Task: estimate the DFT (r2SCAN) result for Zr$_{4}$PtGa(100) surface (space group I422, #97) (6.7 Å film).
Answer: mean nearest-neighbour (NN) spacing 2.742 angstrom, slab thickness between the outermost nuclei 4.800 angstrom and shortest interatomic distance 2.676 angstrom

Task: estimate the DFT (PBEsol) result for CeNi$_{2}$Ge$_{2}$(100) surface (space group I4/mmm, #139) (6.1 Å film).
Answer: mean nearest-neighbour (NN) spacing 2.436 angstrom, slab thickness between the outermost nuclei 4.319 angstrom and shortest interatomic distance 2.248 angstrom